When an O vacancy with 2 added H near the a-SiO2/a-InGaZnO4 interface (model 2) (5.7 Å into the amorphous SiO2 from interface 2) is calculated with DFT-r2SCAN (remark: one site in one model; includes a wider rearrangement of the stack; the passivant doesn't stay bonded at the defect; an unsure charge correction; its depth differs with its charge; not checked against measurements), the binding energy (positive if bound) relative to 2 free H atoms (Fermi level at the VBM of amorphous InGaZnO4) is 6.87 eV and the binding energy (positive if bound) relative to 2 free H atoms (Fermi level at mid-gap of amorphous InGaZnO4) is 5.36 eV.